Simulation summary

crystal; space group; theory; density ρ [g/cm³]; ΔE vs. competing phases [meV atom⁻¹]
Pr2VO4(AsO4); I-4m2; r2SCAN; 5.03; 3